cubic Hf3ZrN4 (Pm-3m, no. 221)
functional: PBEsol
formation enthalpy: -1.98 eV atom⁻¹

triclinic InGa2Al3As2P4 (P1, no. 1)
functional: r2SCAN
harmonic mean of the directional hole effective masses: 0.256 m₀

(101) tetragonal PtCuAl4 surface (P4/mmm, no. 123), 10.1 Å film
functional: r2SCAN
work function: 4.12 eV

TiIrO4 (I-4m2)
functional: vdW-DF2
average volume per atom: 12.9 A^3/atom

(110) tetragonal TiNbCN surface (P4/mmm, no. 123), 8.8 Å film
functional: PBE
specific surface energy: 1.32 J/m^2

Ta2NbSi6, film with its surfaces parallel to the (001) planes, about 13 Å thick ({0001} on the underlying hexagonal axes), with Mo for the outermost Ta
functional: WC
electronic DOS in a window of about ±0.2 eV centered on the Fermi energy: 0.478 states/eV per atom

monoclinic InP3O9 (Cc, no. 9)
functional: PBE
lattice parameter along the a axis: 13.81 Å
unit cell dimension b: 6.693 Å
lattice parameter c: 9.849 Å
D_calc: 3.228 g/cm³
average nearest-neighbour interatomic distance: 1.572 Å
conventional-cell β: 127.4 degrees
experiment: density = 3.41 g/cm³ (monoclinic, experimental density)

(100) tetragonal Ga2AlP2As surface (I-4m2, no. 119), 7.8 Å film
functional: revPBE
E_vac − E_VBM: 5.21 eV